## a Si dangling bond (backed by three C) with added OH near the interface of SiO2 on the polar faces of 4H-SiC (model 3), 0.7 Å into the 4H-SiC from interface 1, the Si face, (0001), of 4H-SiC against SiO2
HISS results
remark: one site in one model; the site was built around H, so may be tight; a lower structure may be missing; its depth differs with its charge; not checked against measurements
passivation reaction energy (negative if exothermic) exchanging atoms with O2 molecules and H2 molecules (Fermi level at mid-gap of 4H-SiC): -5.30 eV
reaction energy for defect + H2O → passivated defect + 1/2 H2 (negative if exothermic), Fermi level at midgap of 4H-SiC: -2.55 eV